gaseous In(vinyl)2⁺, singlet, cation of: divinylindium
functional: ωB97X-D3(BJ)
center-to-ligand In-C separation: 2.062 Å
C–In–C interatomic angle: 179 deg

F adatom on Al-terminated Al₃Ta(110)
functional: r2SCAN+rVV10//rev-vdW-DF2
remark: the same calculation in rev-vdW-DF2 missed its lab check
E_ads (negative if bound): -5.42 eV
formation energy referenced to gas-phase HF and H₂: -1.75 eV

cleavage of the Si–O bond by NH₃ in water for the Si(OSiH₃)₂F-OSiH₃ cluster model of SiO₂, 3 additional explicit waters, etchant concentration 1 mol/L, associative mechanism, alternative to the lowest-energy path located
functional: ωB97M-V/C-PCM//B3LYP-D4
remark: this method missed its lab check; the vibrations don't confirm a saddle
Gibbs free energy barrier at 25 °C (largest rise from the reactants or any preceding minimum): 88.3 kJ mol⁻¹

monoclinic ZrO2 (P21/c), La on Zr's site next to interstitial H, charge 0, C1 symmetry, atom: the defect's H, with 1 O and 2 Zr as neighbours
functional: r2SCAN
remark: the structure may be metastable in r2SCAN
H···O distance to the nearest acceptor that the O–H bond points toward: 1.78 Å
O···O distance to the nearest acceptor that the O–H bond points toward: 2.54 Å
O–H···O bond angle for the closest acceptor that O–H points towards: 131 deg

iridium (#225), vacancy-mediated migration of sodium, substituting for Ir, as a complex with a vacant Ir site
functional: r2SCAN
net Bader charge of the Na atom in the transition state: 0.77 e
magnetic moment of Na at the transition state: 0.0 Bohr magnetons
relaxation volume at the saddle point: 0.2 Å^3
shortest Na-Ir interatomic distance at the saddle point: 2.67 Å

amorphous In-Ga-Zn-O (In:Ga:Zn = 2:1:1), Zn atom (bonded to 5 O; 2.82 Å from the defect) at interstitial H (charge +1; as a hydroxyl; nearest metals Zn at 2.4 Å, Ga at 2.5 Å, In at 2.7 Å, Zn at 2.8 Å and Ga at 3.1 Å)
functional: LAK on r2SCAN geometries
remark: such values missed their lab check; a learned potential made the glass; the sign means little, as η is near 1
⁶⁷Zn quadrupole coupling C_Q (eQV_zz/h): 17.8 MHz

amorphous In-Ga-Zn-O (In:Ga:Zn = 1:1:2), H atom (of a hydroxyl; nearest O at 0.997 and 1.70 Å; its O has Zn at 1.96 Å (which has 3 O), Zn at 1.96 Å (4 O), In at 2.44 Å (6 O)) at an O vacancy holding two H (charge +2; as one H on metal and a hydroxyl; the missing O was bonded to 1 In and 3 Zn; nearest metals Zn at 2.0 Å, Zn at 2.0 Å, In at 2.1 Å, Zn at 2.4 Å and Zn at 3.6 Å)
functional: LAK on r2SCAN geometries
remark: such values missed their lab check, which had only other elements; a learned potential made the glass
C_Q(²H): 0.201 MHz
quadrupole asymmetry parameter η: 0.02

bare Cu(111) versus amorphous SiO2 with 4.1 OH per nm², initial uptake of HfCl4 after the inhibitor trichloro(propyl)silane (100 Pa; a layer with a one-molecule gap in each cell wherever it stays), precursor at 10 Pa
functional: transition-state theory on optB88-vdW//r2SCAN+rVV10 (no better than guessing on published processes)
remark: r2SCAN+rVV10 missed its lab check on sticking probabilities; first steps on ideal surfaces, not a film's selectivity; one patch of a glass that a learned potential made; the limits are for a further step that takes 1 s or no time; the slab has a lower form; this approach missed its lab check on selectivity; uptake on Cu(111) is rough
lower limit of log10 of the uptake-rate ratio Cu(111)/SiO₂ at 150 °C: -8.1
lower limit of log10 of the uptake-rate ratio Cu(111)/SiO₂ at 250 °C: -9.6
lower limit of log10 of the uptake-rate ratio Cu(111)/SiO₂ at 350 °C: -10.5
upper limit of the log10 uptake-rate ratio Cu(111)/SiO₂ at 150 °C: 0.0
upper limit of the log10 uptake-rate ratio Cu(111)/SiO₂ at 250 °C: 0.0
upper limit of the log10 uptake-rate ratio Cu(111)/SiO₂ at 350 °C: 0.0

sodium–rubidium neutral-atom pair in isolation, lowest-energy electronic state found
functional: scalar-relativistic r2SCAN
highest occupied molecular orbital energy at a separation of 3 Å: -2.84 eV

aluminum antimonide (#216), γ-line for a rigid shift of 1/2[110] on the (001) plane, cut between adjacent atomic planes with a spacing of 1.54 Å
functional: r2SCAN
remark: not checked against measurements
unstable stacking fault energy γ_usf with relaxation only normal to the slip plane: 1791 mJ/m²
normalised shear displacement at the peak of the γ-line, out-of-plane relaxation only: 0.5
maximum restoring stress, relaxation along the plane normal only: 15.06 GPa

α-cristobalite SiO2(101) with 4.9 single silanols per nm², reaction O-AlCl2* + OH → O-AlCl(OH)* + Cl (ligand's substitution by a radical; following O-H* + AlCl3 → O-AlCl2* + HCl; the grafted Al is bonded to one O and one OH of the surface), 1.63 nm² cell
functional: HSE06-D3(BJ)//r2SCAN+rVV10
remark: not checked against measurements
overall reaction energy ΔE (isolated reactants → isolated products): -0.52 eV
net energy change for adsorption plus surface reaction, starting from separated reactants and excluding product desorption: -0.90 eV
ΔE for desorption of the volatile product: 0.37 eV

electron-induced heterolytic dissociation W(CO)₄(NH₃) → W(CO)₃(NH₃)⁻ + CO⁺ in the gas phase
functional: r2SCAN-D4//ωB97X-D3(BJ)
remark: not checked against measurements
thermochemical threshold at 0 K: 14.78 eV

dissociation step *(CH₃)₃CNH → *CH₃C(CH₃)NH + *CH₃ on the (100) facet of TiN terminated by both N and Ti
functional: rev-vdW-DF2
remark: this method missed its lab check
barrier height from the adsorbed reactant to the transition state: 1.54 eV

gas-phase reaction [BiCl3]2 → 2 BiCl3
functional: a collision-limit estimate on ωB97M-V//PBE0-D3(BJ)
remark: not checked against measurements
upper bound on log10(k∞/s⁻¹) at 200 °C: 12.3

process CHClI₂(g) + e⁻ → CHClI(g) + I⁺(g) + 2e⁻
functional: CCSD(T)//ωB97X-D3(BJ)
thermochemical threshold at 0 K: 12.12 eV

gaseous IrMeCl2⁺, quartet, cation of: dichloro(methyl)iridium
functional: B2GP-PLYP-D3(BJ)//ωB97X-D3(BJ)
remark: a ground state's spin is unsure
relative electronic energy of the doublet state (quartet = 0): -0.07 eV

reaction IrCl₃(g) + SiH₄(g) → Ir(SiH₃)Cl₂(g) + HCl(g)
functional: PW6B95-D3(BJ)//ωB97X-D3(BJ)
remark: not checked against measurements; strong spin-orbit coupling is left out
enthalpy of the transition state at 298 K relative to the separated reactants for step 2 of 2 on the triplet pathway: -45.2 kJ mol⁻¹

clean Si(100)-p(2×2) surface with asymmetric dimers, surface Si atom (bonded to 3 Si, and to O of the adsorbate; 0.4 Å below the adsorbate-free surface's top heavy atom) beside intact adsorbed acetone, adsorbate coverage of 0.85 per nm²
functional: r2SCAN ΔSCF on r2SCAN+rVV10 geometries
Si 2p3/2 binding energy (referenced to the vacuum level of the adsorbate-free surface, calibrated to one measured line): 104.63 eV
Si 2p3/2 relative binding energy (substrate line set to zero): 0.39 eV
Si 2p3/2 BE shift from the substrate line (initial-state part only): 0.15 eV
final-state (screening) contribution to the Si 2p3/2 binding energy shift from the substrate line: 0.24 eV

Ru(0001), with a quarter layer of O in hcp hollows (2×2), etch step *Ru + *OH + HCl(g) → *Ru-Cl + H2O(g) (HCl turning OH into H2O; once the site has reacted with 1 HCl), 1.01 nm² cell
functional: r2SCAN+rVV10
zero-point energy correction to the pre-reaction adsorption energy: 0.04 eV
zero-point energy correction to the reaction energy, from separated reactants to separated products: 0.07 eV

reaction Bi(SH)₃(g) + e⁻ → Bi(SH)₂⁺(g) + SH⁻(g) + e⁻
functional: PBE0-D3(BJ)//ωB97X-D3(BJ)
remark: not checked against measurements
thermochemical threshold at 0 K: 7.42 eV

near-interfacial H_i defect in an a-HfO₂/a-InGaZnO₄ stack, amorphous HfO₂ layer, 1.3 Å away from interface 1, bonded to 1 oxygen when the charge is +1 and to 2 hafnium when it is -1
functional: HSE06
remark: one site in one model; one charge is only metastable; includes a wider rearrangement of the stack; its depth differs with its charge; this method missed its lab check; includes rebonding
ΔQ (+1/-1): 30.7 amu^½ Å

amorphous In-Ga-Zn-O (In:Ga:Zn = 3:1:1), O atom (bonded to 2 In, 1 Ga and 1 Zn; 3.43 Å from the defect) at an O vacancy (charge 0; the missing O was bonded to 2 In and 1 Zn; nearest metals In at 2.0 Å, Zn at 2.1 Å, In at 2.6 Å, In at 2.7 Å and Ga at 3.4 Å)
functional: r2SCAN
remark: such values missed their lab check; a learned potential made the glass; it may ionize in a larger cell
C_Q (e²qQ/h) of ¹⁷O: 2.73 MHz
quadrupole asymmetry parameter η: 0.64

the 180° domain wall on (100) in polar orthorhombic (Pca21) HfO2, with the tetragonal pattern kept and the polar layers in register, at -2% biaxial strain across the polar axis
functional: PBEsol
remark: not checked against measurements
domain wall energy per unit area: 281.3 mJ/m²
barrier for rigid one-step wall motion, O staying in its cation tetrahedron: 91.7 mJ/m²
cross-wall polarization change (O staying in its cation tetrahedron): 120.9 μC/cm²

bare AlN(10-10) surface, ordered monolayer of the thiol C12H26S (R-SH → RS* + H*, R = dodecyl, H* on a surface anion), molecules packed at 3.24 per nm², 1 to a cell
functional: BEEF-vdW on rev-vdW-DF2 geometries
remark: not checked against measurements
average reaction energy per adsorbate (uncoated surface and gas as reference, negative = favourable): -3.65 eV

the gas-phase dissociative ionization e⁻ + MoCl3 → MoCl2 + Cl⁺ + 2 e⁻
functional: r2SCAN-D4//ωB97X-D3(BJ)
remark: not checked against measurements
thermochemical threshold at 0 K: 17.07 eV

nickel disilicide (#225), carbon atoms inserted at random interstitial positions, c = 12.1/100 per lattice site
functional: PBEsol
remark: the lattice partly rebuilt itself on relaxing; a cell changed shape, which a film might not allow
root mean square deviation (RMSD) of atomic positions from the lattice sites: 0.54 Å
largest principal strain against the perfect crystal at equal volume (in any cell, uncertain by up to 2 points): 4.8 %
average number of Si neighbors per interstitial atom: 3.2
average number of Ni neighbors per interstitial atom: 1.2

gaseous CF3CN, name: trifluoroacetonitrile
functional: ωB97X-D3(BJ)
C–F bond length: 1.332 Å
carbon–carbon distance: 1.489 Å
C–N bond length: 1.145 Å

the reaction CHCC* → CH* + C2* on Si-terminated CoSi2(111)
functional: harmonic transition-state theory on optB88-vdW//rev-vdW-DF2
remark: the same calculation in rev-vdW-DF2 missed its lab check on barriers
log10 of the rate constant of the forward reaction in s⁻¹ at 200 °C: 0.8
log10 of the rate constant of the forward reaction in s⁻¹ at 300 °C: 3.0
log10 of the rate constant of the forward reaction in s⁻¹ at 400 °C: 4.6
log10 k_b (s⁻¹ per site, unit coverages) at 300 °C: 9.7

gas-phase silylation Pt(CH3)2(cod) + SiH4 → Pt(SiH3)(CH3)(cod) + CH4, cod: 1,5-cyclooctadiene
functional: ωB97M-V//ωB97X-D3(BJ)
Eckart tunnelling factor κ at 100 °C for the highest TS: 1.8
Eckart tunnelling factor κ at 200 °C for the highest TS: 1.4
Eckart tunnelling factor κ at 300 °C for the highest TS: 1.3
Eckart tunnelling factor κ at 400 °C for the highest TS: 1.2

wurtzite GaN co-doped with Mg (25% of cation sites) and Ti (25% of cation sites), σ = 0, monodomain, single SQS configuration, Ga₂₄Mg₁₂Ti₁₂N₄₈
functional: PBEsol
remark: not checked against measurements
piezoelectric stress coefficient e33: 1.36 C/m2
piezoelectric stress coefficient e31: -0.44 C/m2
piezoelectric stress coefficient e15: -0.22 C/m2
e31,f: -1.09 C/m2

gaseous MgCp(NHMe), name: (cyclopentadienyl)(methylamido)magnesium
functional: ωB97M-V//ωB97X-D3(BJ)
remark: the ion is at best metastable
Mg 3s character of the excess-electron orbital in the relaxed anion: 52 %
share of the attached electron's orbital in the relaxed anion not accounted for by the isolated atoms' occupied shells: 37 %
root-mean-square orbital radius r_rms of the excess electron (relaxed anion): 3.0 Å

β-gallium oxide, N_O defect, on O bonded to 3 Ga at 1.91 Å on average, magnetization 1 μB per cell at charge +4 and 0 μB per cell at charge +3
functional: HSE06
remark: it has rearranged away from the named sites; the same atoms are lower as another defect; one charge is never the lowest (negative U); the spin is unsure
ΔQ (+4/+3): 3.29 amu^½ Å
largest shift in atomic position between the relaxed +4 and +3 charge states: 0.32 Å